Calculated properties

Task: estimate the r2SCAN meta-GGA result for the neutral Zn vacancy (site 4 of 5) in ordered Mg$_{0.375}$Zn$_{0.625}$S$_{0.625}$Te$_{0.375}$ [P3m1, #156] (supercell size: 48 atoms, reference: pure elements).
Answer: E$_f$ 3.3 eV

Task: estimate the r2SCAN meta-GGA result for the neutral Ga vacancy (site 2 of 3) in Ga$_3$Al$_3$PAs$_5$ [P1, #1] (supercell size: 24 atoms, reference: pure elements) (remark: doubtful).
Answer: E$_f$ 3.7 eV

Q: What does N12 give for the neutral Ta vacancy (site 1 of 2) in TaTe$_3$ [P2$_1$/m, #11] (32-site supercell, μ_Ta at the Ta-rich limit) (remark: doubtful: it includes the strain energy of another functional's geometry)?
A: The E$_f$ is 2.5 eV.

Q: What does GGA-PBEsol give for the neutral O vacancy (2-fold site) in ordered K$_{0.5}$Na$_{0.5}$TaO$_3$ [Amm2, #38] (supercell size: 40 atoms, reference: pure elements)?
A: The E$_f$ is 5.8 eV.